Calculated properties

HSE06 predicts that Si on Ga's site next to Ti on Ga's site in beta-Ga2O3 (C2/m) (charge +1, spin 1/2, on the Ga site with 4 O at a mean 1.84 Å and the Ga site with 6 O at a mean 2.00 Å, about Cs symmetry, nucleus: Ga with 4 O at 1.83 to 1.87 Å, 3.46 Å from the atom with the most spin, mean of 2 alike) (remark: rough, as it's sensitive to the k-mesh; the isotropic part lacks core polarization) has an isotropic ⁶⁹Ga hyperfine coupling a of 5.12 MHz and an axial ⁶⁹Ga hyperfine coupling b (A∥ = a + 2b) of 0.53 MHz.

r²SCAN on HSE06 geometries predicts that a Cr_Ga center in ZB GaAs (charge -1, spin 2, about Cs symmetry, nucleus: Ga with 4 As at 2.41 to 2.46 Å, 4.07 Å from the atom with the most spin, mean of 2 alike) (remark: the isotropic part lacks core polarization; in a test radical the isotropic part was over 25% off the all-electron value) has an isotropic ⁶⁹Ga hyperfine coupling a of 32.3 MHz and an axial ⁶⁹Ga hyperfine coupling b (A∥ = a + 2b) of 0.81 MHz.

PBEsol on HSE06 geometries predicts that a Vac_Ga-Mn_Ga pair in hexagonal GaN (charge -2, spin 3/2, about Cs symmetry, nucleus: Ga with 4 N at 1.85 to 1.98 Å, 3.17 Å from the atom with the most spin, mean of 2 alike) (remark: may be spin-contaminated; the isotropic part lacks core polarization) has an isotropic ⁶⁹Ga hyperfine coupling a of 25.3 MHz and an axial ⁶⁹Ga hyperfine coupling b (A∥ = a + 2b) of 1.59 MHz.

DD-PBE0 on HSE06 geometries predicts that an O_P-Cd_Ga pair in zinc-blende GaP (F-43m) (charge -1, spin 1/2, about C3v symmetry, nucleus: Ga with 4 P at 2.36 to 2.37 Å, 3.99 Å from the atom with the most spin, mean of 3 alike) (remark: this charge is never the stable one; probably depends on the cell's size; rough, as it's sensitive to the k-mesh; the isotropic part lacks core polarization) has an isotropic ⁶⁹Ga hyperfine coupling a of 32.0 MHz and an axial ⁶⁹Ga hyperfine coupling b (A∥ = a + 2b) of 1.40 MHz.